Simulation summary

With optB88-vdW//rev-vdW-DF2, we obtain for the reaction MoH2Cp2* → MoH2(cyclo[CCHCHCHCH])(Cp)* + H* on Mo(110) precovered with 4.6 NH per nm² (periodic surface cell of 1.75 square nanometres) (remark: the same calculation in rev-vdW-DF2 missed its lab check on clean surfaces' barriers; the barrier may be too high, as the path starts above the reactants' lowest state) an energy of the activated complex relative to the reactant in the gas phase of -2.50 eV.

With rev-vdW-DF2, we obtain for the reaction CH3CH2OH* → CH3CHOH* + H* on Ru(0001) precovered with 2.5 acac per nm² (1.59 nm² cell, acac: acetylacetonate) (remark: this method missed its lab check on clean surfaces' barriers; any barrier to entering the layer is left out) an energy of the activated complex relative to the reactant in the gas phase of 0.01 eV.

With rev-vdW-DF2, we obtain for the reaction Ni(dmap)2* → Ni(CH3N(CH3)CH2C(CH3)O)(dmap)* + H* on Ni/Si-terminated NiSi(111) precovered with 3.9 I per nm² (1.54 nm² cell, dmap: 1-dimethylamino-2-propoxide) (remark: this method missed its lab check on clean surfaces' barriers; the saddle has no imaginary mode on a rigid slab; any barrier to entering the layer is left out) an energy of the activated complex relative to the reactant in the gas phase of -1.66 eV.

Calculations on the dissociation of adsorbed CH3CH(CH3)OH into adsorbed CH3CH(CH3)O and H on PF3-precovered Rh(111) (3.0 PF3 per nm²) (periodic surface cell of 1.01 square nanometres) with optB88-vdW//rev-vdW-DF2 (remark: the same calculation in rev-vdW-DF2 missed its lab check on clean surfaces' barriers; any barrier to entering the layer is left out) yield an energy of the activated complex relative to the reactant in the gas phase of -0.21 eV.

Calculations on the dissociation of adsorbed HCOOH into adsorbed COOH and H on CO-precovered Ir(211) (9.1 CO per nm²) (periodic surface cell of 1.09 square nanometres) with optB88-vdW//rev-vdW-DF2 (remark: the same calculation in rev-vdW-DF2 missed its lab check on clean surfaces' barriers; any barrier to entering the layer is left out) yield an energy of the activated complex relative to the reactant in the gas phase of 0.13 eV.

Calculations on the reaction AlI3* → AlI2* + I* on Al-terminated θ-CuAl2(001) precovered with 2.2 acac per nm² (1.83 nm² cell, acac: acetylacetonate) with r2SCAN+rVV10//rev-vdW-DF2 (remark: the same calculation in rev-vdW-DF2 missed its lab check on clean surfaces' barriers; the layer has a lower arrangement that the search missed; the surface itself rearranges; the layer rearranges into a higher form than its reference, and a lower one may exist) yield an energy of the activated complex relative to the reactant in the gas phase of -1.13 eV.

Calculations on the WSi2(112) surface reaction SiH4* → SiH3* + H* (tetragonal structure, Si-terminated slab, 7.2 at./nm² of preadsorbed Si) (periodic surface cell of 1.24 square nanometres) with RPBE//rev-vdW-DF2 yield an energy of the activated complex relative to the reactant in the gas phase of 1.02 eV and a change in apparent activation energy relative to the clean surface, both measured from the gas phase of 0.33 eV.

Calculations on Si2Cl6* → 2 SiCl3* over Si-terminated NbSi2(10-12) bearing 6.5 CH3 per nm² (periodic surface cell of 1.53 square nanometres) with optB88-vdW//rev-vdW-DF2 (remark: the same calculation in rev-vdW-DF2 missed its lab check on clean surfaces' barriers; the surface itself rearranges; the layer rearranges into a higher form than its reference, and a lower one may exist; may include a further rebuilding of the surface; any barrier to entering the layer is left out; further bonds break past the saddle) yield an energy of the activated complex relative to the reactant in the gas phase of 1.03 eV.

Calculations on the reaction Al(CH3)2Cl* → Al(CH3)Cl* + CH3* on Al/Co-terminated CoAl(110) precovered with 6.6 CH3 per nm² (0.91 nm² cell) with r2SCAN+rVV10//rev-vdW-DF2 (remark: the same calculation in rev-vdW-DF2 missed its lab check on clean surfaces' barriers; the barrier may be too high, as the path starts above the reactants' lowest state; the saddle has no imaginary mode on a rigid slab; the energy of spin polarization is rev-vdW-DF2's; the slab's lower magnetic state isn't used) yield an energy of the activated complex relative to the reactant in the gas phase of 0.09 eV and a change in apparent activation energy relative to the clean surface, both measured from the gas phase of 1.72 eV.

Calculations on the reaction IrF6* → IrF5* + F* on Si-terminated IrSi(011) (axes b < a < c) precovered with 3.8 N(CH3)2 per nm² (periodic surface cell of 1.57 square nanometres) with RPBE//rev-vdW-DF2 (remark: the layer rearranges into a higher form than its reference, and a lower one may exist; any barrier to entering the layer is left out) yield an energy of the activated complex relative to the reactant in the gas phase of -2.40 eV.

Calculations on the reaction AlH2(acac)* → AlH(acac)* + H* on Al-terminated NiAl(100) (acac: acetylacetonate) with RPBE//rev-vdW-DF2 yield an energy of the activated complex relative to the reactant in the gas phase of -1.66 eV.

Calculations on the reaction Ti(N(CH3)2)2Cl2* → Ti(N(CH3)2)2Cl* + Cl* on Al-terminated Al3Ti(110) precovered with 2.9 N(CH3)2 per nm² (periodic surface cell of 1.4 square nanometres) with RPBE//rev-vdW-DF2 (remark: the barrier may be too high, as the path starts above the reactants' lowest state; the program warned about an electronic state; the layer rearranges into a higher form than its reference, and a lower one may exist) yield an energy of the activated complex relative to the reactant in the gas phase of 2.97 eV and a change in apparent activation energy relative to the clean surface, both measured from the gas phase of 2.74 eV.

Calculations on Al(CH3)2Cl* → Al(CH3)2* + Cl* on F-precovered, Al-terminated RuAl(100) (13.0 F/nm²) (periodic surface cell of 1.07 square nanometres) with RPBE//rev-vdW-DF2 (remark: the layer rearranges into a higher form than its reference, and a lower one may exist; any barrier to entering the layer is left out) yield an energy of the activated complex relative to the reactant in the gas phase of 0.19 eV.

With optB88-vdW//rev-vdW-DF2, we obtain for SiCl4* → SiCl3* + Cl* on the Si-terminated tetragonal MoSi2(112) surface with 8.1 CO/nm² preadsorbed (periodic surface cell of 1.24 square nanometres) (remark: the same calculation in rev-vdW-DF2 missed its lab check on clean surfaces' barriers; the layer has a lower arrangement that the search missed; the surface itself rearranges; counts from the reactant's rearranged layer; the top may be too high, as its layer is in a higher form than the reactant's; may include a further rebuilding of the surface) an energy of the activated complex relative to the reactant in the gas phase of 0.44 eV and a change in apparent activation energy relative to the clean surface, both measured from the gas phase of 0.08 eV.

Calculations on the reaction TaCl5* → TaCl4* + Cl* on Si-terminated TaSi2(10-12) precovered with 7.9 Cl per nm² (periodic surface cell of 1.53 square nanometres) with r2SCAN+rVV10//rev-vdW-DF2 (remark: the same calculation in rev-vdW-DF2 missed its lab check on clean surfaces' barriers; the layer has a lower arrangement that the search missed; the saddle has no imaginary mode on a rigid slab; the surface itself rearranges; counts from the reactant's rearranged layer; the top may be too high, as its layer is in a higher form than the reactant's; may include a further rebuilding of the surface) yield an energy of the activated complex relative to the reactant in the gas phase of 1.49 eV.

Calculations on the dissociation of adsorbed SiH3N(CH3)2 into adsorbed SiH2N(CH3)2 and H on the Co/Si-terminated CoSi2(110) surface with optB88-vdW//rev-vdW-DF2 (remark: the same calculation in rev-vdW-DF2 missed its lab check; it probably has a faster way to split; DFT didn't follow the whole path) yield an energy of the activated complex relative to the reactant in the gas phase of -0.89 eV.

With RPBE//rev-vdW-DF2, we obtain for Cl atom transfer from adsorbed CH3Cl to the Si-terminated Mo5Si3(110) surface, leaving CH3* an energy of the activated complex relative to the reactant in the gas phase of 0.62 eV.

Calculations on decomposition of Ti(C6H6)2* to Ti(C6H6)* + C6H6* on C54-structured TiSi2(111) with Si termination and a precoverage of 8.8 Cl/nm² (periodic surface cell of 1.82 square nanometres) with r2SCAN+rVV10//rev-vdW-DF2 (remark: the same calculation in rev-vdW-DF2 missed its lab check on clean surfaces' barriers; the layer has a lower arrangement that the search missed; the barrier may be far too high, as the path may not begin at the reactant's lowest pose; the surface itself rearranges; the layer rearranges into a higher form than its reference, and a lower one may exist; may include a further rebuilding of the surface; any barrier to entering the layer is left out; DFT didn't follow the whole path) yield an energy of the activated complex relative to the reactant in the gas phase of -1.15 eV.

With RPBE//rev-vdW-DF2, we obtain for the reaction Pt(CH3)2(CO)2* → Pt(CH3)(CO)2* + CH3* on Si-terminated PtSi(011) (axes b < a < c) precovered with 2.5 H per nm² (periodic surface cell of 1.58 square nanometres) an energy of the activated complex relative to the reactant in the gas phase of 0.17 eV and a change in apparent activation energy relative to the clean surface, both measured from the gas phase of -0.07 eV.